Computed values

We ran r2SCAN+D3(BJ)-ATM on V_Al (q = 0) in Al2InAs3 (space group Cmc2_1) (36-atom cell, from the pure elements) (remark: doubtful: it includes the strain energy of another functional's geometry) and found that its formation energy is 4.54 eV.
When V_Ni (q = 0) (next to 4 Al, 4 Cu and 6 Ni) in Al2CuNi3 (space group P4/mmm) (24-atom cell, from the pure elements) is calculated with BLYP (remark: doubtful: it includes the strain energy of another functional's geometry), the formation energy is 0.29 eV.
When V_Br (q = 0) in Tl5Te2Br (space group I4/mcm) (32-atom cell, from the pure elements) is calculated with r2SCAN+rVV10, the formation energy is 3.07 eV.
We ran HSE06 on a neutral Pd vacancy (site 3 of 3) in Pd3NiSi4 (space group Pm) (32-atom cell, from the pure elements) (remark: doubtful: it includes the strain energy of another functional's geometry) and found that its formation energy is 2.40 eV.